DFT results

formula & space group & case & theory & remark & result \\
\hline
Ni$_{2}$IrTiSi$_{8}$ & #65 & - & revPBE & doubtful: it includes the strain energy of another functional's geometry & ΔH$_{f}$ -0.24 eV atom⁻¹ \\
Zr$_{4}$CaSrSn$_{2}$O$_{12}$ & #139 & - & DFT (LDA) & - & calculated density 5.535 g/cm^3; mean NN distance 2.169 Å; a-axis lattice constant 5.817 Å; c-axis lattice parameter 16.35 Å; mean distance d$_{avg}$ of the 6 nearest atoms from the Zr site 2.058 Å \\
CSi15 & Amm2 & - & GFN1-xTB (tight binding) & - & modulus of rigidity (Hill average) 46.55 GPa; Young's modulus E in the Hill approximation 119.0 GPa \\
BaSrTi2O6 & I4mm & +4.5% shear strain between [001] and [100] & mBJ & - & electron effective mass 1.13 m_0 \\
Zn4Sn2SiGeO12 & R3 & - & DFT-PBE & - & orientationally averaged effective hole mass (harmonic average) 2.638 m_0 \\
AlIn$_{2}$N$_{2}$As & #44 & - & DFT-r2SCAN & - & cell volume per atom 17.2 Å^3/atom \\
ZrNCl & - & freestanding sheet & HSE06@PBE & - & electron affinity (EA) 4.16 eV \\
Al$_{2}$InSc$_{4}$N$_{7}$ & #160 & - & PET-OMat-S (machine-learned potential) & without LO-TO splitting & highest optical phonon frequency at Γ 670 1/cm \\